r²SCAN+rVV10 run on Ba4NpSe6 in R-3c, No. 167 finished: convex hull distance ΔE_hull = 0.0 meV/atom, cohesive energy = 4.94 eV atom⁻¹, density ρ = 5.79 g cm⁻³, ΔE_f with SOC = -2.208 eV atom⁻¹
DFT-r2SCAN run on HfCrAs2 in P-3m1 (remark: metallic, and in good metals electrons carry most of the heat) finished: Pugh ratio (K/G) = 1.49, longitudinal sound velocity = 4.85 km/s, transverse speed of sound = 2.89 km/s, mean acoustic wave velocity = 3.20 km/s, T_Debye = 360 K, lower limit of lattice thermal conductivity = 0.85 W/(m·K)
DFT-r2SCAN run on SrAgAu2Al2 in P-3m1 finished: color coordinate L* = 83, a* (CIELAB colour) = 1, b* (CIELAB color) = 10, colour coordinate C* (CIELAB) = 10
DFT-r2SCAN run on Hf2Nb3P2 in C2/m finished: electronic DOS at the Fermi energy = 0.45 per eV per atom